r2SCAN gives monoclinic ZrAgSi₂O₇ (space group C2, No. 5) a net moment of 0.00 μB per atom.

r2SCAN predicts that CoPd12Zn3 (space group P4/mmm) has a site moments (Co) of 2.30 μB.

r2SCAN predicts that Mg2RhPd (space group P4/mmm) has an interband ε2 (0.5 eV) of 24, an interband ε2 (0.75 eV) of 21, an interband ε2 (1 eV) of 23, an interband ε2 (1.25 eV) of 27, an interband ε2 (1.5 eV) of 27 and an interband ε2 (2 eV) of 18.

r2SCAN+rVV10 gives trigonal Sb₃TeAt₇ (space group P3m1, No. 156) an energy of formation of -0.21 eV per atom.

r2SCAN predicts that hexagonal In₃PtCa₃Si₂ (space group P6̄2m, No. 189) has an interband ε2 (0.5 eV) of 4.1, an interband ε2 (0.75 eV) of 12, an interband ε2 (1 eV) of 14, an interband ε2 (1.25 eV) of 22, an interband ε2 (1.5 eV) of 33 and an interband ε2 (2 eV) of 24.

r2SCAN gives orthorhombic AlTm₂Si₂ (space group Immm, No. 71) a mean Bader charge (Tm) of 1.44 e, a mean Bader charge (Al) of 0.83 e and a mean Bader charge (Si) of -1.85 e.

Measurements on K2SnBr6 (phase not stated) find a bulk modulus of 12.5 GPa. r2SCAN+rVV10 gives K2SnBr6 (space group P4/mnc) a gap slope with pressure of -18.4 meV/GPa, a computed gap slope with log volume of 0.32 eV, a computed least direct gap slope with log volume of 0.32 eV and a hydrostatic bulk modulus of 17.1 GPa.

r2SCAN+rVV10 predicts that monoclinic C₁₀H₁₆N₄O₅ (space group C2/c, No. 15) has a volume of 8.8 Å³ per atom.